Au<sub>5</sub>Ag<sub>4</sub>Cu (space group P4/mmm, no. 123) was studied in r²SCAN, where its energy of formation equals -0.07 eV/atom.
Within r²SCAN, IrRuCo (space group Cmcm, no. 63) is found to have an energy of formation of 0.05 eV/atom.
Sn<sub>2</sub>Ni<sub>4</sub>Sm (space group I4/mcm, no. 140) was studied in r²SCAN, where its energy of formation equals -0.40 eV/atom.
Within r²SCAN, Pt<sub>6</sub>PdNi<sub>8</sub> (space group C2/m, no. 12) is found to have an energy of formation of -0.08 eV/atom.
Within r2SCAN+rVV10, NaKCsI<sub>3</sub> (space group P2<sub>1</sub>/m, no. 11) is found to have an energy of formation of -1.59 eV/atom.
Within r2SCAN+rVV10, C<sub>16</sub>H<sub>12</sub>N<sub>2</sub>OS (space group P-1, no. 2) is found to have an energy of formation of -0.01 eV/atom.
PbPuO4 (lead plutonium oxide) (space group Pbcm, No. 57) was studied in r²SCAN, where its energy of formation equals -2.25 eV/atom.
TiRb<sub>2</sub>IBr<sub>5</sub> (space group I4mm, no. 107) was studied in r2SCAN+rVV10, where its energy of formation equals -1.63 eV/atom.
NbCu<sub>2</sub>CsTe<sub>4</sub> (space group Pna2<sub>1</sub>, no. 33) was studied in r2SCAN+rVV10, where its energy of formation equals -0.59 eV/atom.
Gd(C2O4)Cl·3H2O (space group P21/c) was studied in r2SCAN+rVV10, where its energy of formation equals -1.57 eV/atom.
Within r2SCAN+rVV10, C10H16Cu3N10Zn (space group P-1) is found to have an energy of formation of -0.04 eV/atom.
Within r²SCAN, Au<sub>2</sub>Rb<sub>6</sub>S (space group Pnnm, no. 58) is found to have an energy of formation of -0.48 eV/atom.
Cr<sub>2</sub>Rb<sub>3</sub>Cl<sub>7</sub> (space group I4/mmm, no. 139) was studied in r2SCAN+U+rVV10, where its energy of formation equals -1.83 eV/atom.
Ac<sub>2</sub>CeTl<sub>3</sub>Te<sub>6</sub> (space group C2/m, no. 12) was studied in r2SCAN+rVV10, where its energy of formation equals -1.30 eV/atom.
Within r²SCAN, Ga<sub>3</sub>Gd<sub>5</sub> (space group P4/ncc, no. 130) is found to have an energy of formation of -0.55 eV/atom.
Within r²SCAN, Zn<sub>2</sub>Na<sub>3</sub>O<sub>4</sub> (space group Pnnm, no. 58) is found to have an energy of formation of -1.44 eV/atom.